First-principles data

SCAN+rVV10 predicts that RhPd8 (I4/mmm, tetragonal) has a D(E) averaged from about 0.2 eV below to about 0.2 eV above EF of 2.073 states/eV per atom.

PBEsol predicts that ordered Ta0.5Nb0.5N (Pm, monoclinic) (33% unlike-species pairs, Pm ordering) has a D(E) averaged from about 0.4 eV below to about 0.4 eV above EF of 0.137 states/eV per atom and a ΔE relative to the Pmm2 ordered structure (25% unlike pairs) of -0.378 meV per atom.

PBEsol gives LiFeBr2I2 (C2, monoclinic) (biaxially strained by -1.5% in the (001) plane) a largest local spin magnetic moment μ_spin of 3.564 Bohr magnetons, a strain energy per atom of 0.768 meV per atom and an average in-plane normal stress (+ tensile, − compressive) of -0.254 GPa.

r2SCAN gives InGeP (R3m, rhombohedral) a formation enthalpy of 0.08 eV atom⁻¹.